DFT results

| Crystal | Space group | System | Functional | Remark | Surface energy σ [J/m2] |
|---|---|---|---|---|---|
| V2Pt (1 0 1) | I4/mmm | film thickness 12.9 Å | GAM | doubtful: it includes the strain energy of another functional's geometry | 2.78 |
| In2TeS (1 1 0) | Pmn21 | film thickness 12.5 Å | HSE06 | doubtful: it includes the strain energy of another functional's geometry | 0.13 |
| PtPd3Bi8 (0001) | R-3 | film thickness 11.7 Å | PBEsol | - | 0.80 |
| ScZr2Ni2 (1 0 1) | P4/mbm | film thickness 10.4 Å | MACE-MPA-0 (machine-learned potential) | - | 1.56 |
| L12 FePd3 | Pm-3m | (311) surface, 3.5 Å film | r²SCAN | - | 1.85 |
| HgSb2 (1 1 0) | I41/amd | film thickness 6.2 Å | LDA | doubtful: it includes the strain energy of another functional's geometry | 0.75 |
| HfPtCuIn (1 1 0) | F-43m | film thickness 6.8 Å | PBEsol | - | 1.63 |
| Nb2CuCS2 (11-20) | P3m1 | film thickness 8.3 Å | HSEsol | doubtful: it includes the strain energy of another functional's geometry | 1.62 |